Calculated properties

formula & system & functional & remark & result \\
\hline
gas-phase dissociation FeCp(SiH3)(CO)2⁺ → FeCp(CO)2⁺ + SiH3 & - & ωB97M-V//ωB97X-D3(BJ) & not checked against measurements; the double hybrid and the other functionals disagree & ΔE of dissociation at 0 K 1.91 eV \\
the gas-phase ligand exchange NbBr5 + Al(CH3)3 → Nb(CH3)Br4 + Al(CH3)2Br & - & ωB97X-D3(BJ) & - & entropy of the singlet transition state for step 2 of 2 relative to the separated reactants at 298 K and 1 bar -193.5 J/(mol K); ZPE contribution to ΔH‡ referenced to infinitely separated reactants (singlet channel, step 2 of 2) 8.6 kJ/mol \\
hydroxylated α-Al2O3(0001) surface with 15.3 bridging OH groups per nm² & ordered monolayer of the silanetriol C11H26O3Si (O-H* + R-Si(OH)3 → O-Si(OH)2R* + H2O, R = undecyl), surface density 5.11 molecules per nm², 1 in each cell & r2SCAN+rVV10 on rev-vdW-DF2 geometries & this kind of calculation missed its lab check; such changes were mostly too negative; the silanes aren't cross-linked & work function shift relative to the uncoated surface, from the vacuum potential step in the absence of band bending 1.02 eV \\
thermal ALD of MoSi2 on Si-terminated tetragonal MoSi2(112) from Mo(C6H6)2, then Si2H6 & doses: 10 Pa for 2 s then 100 Pa for 10 s, with 5 s purges & a mean-field microkinetic model on rev-vdW-DF2 (worse than guessing on published processes) & this model missed its lab check; the model has no sink for the precursor's carbon, so any that stays limits growth; saturation is unsure, as dense layers rebuild the surface; no growth of MoSi2, with solid SiC favoured; that may be false, as this functional puts deposition too far uphill; the lack of growth may be false, as a ligand can't leave in the model & net per-cycle Mo growth at 100 °C 0.00 atoms/nm²; net per-cycle Si growth at 100 °C 0.00 atoms/nm² \\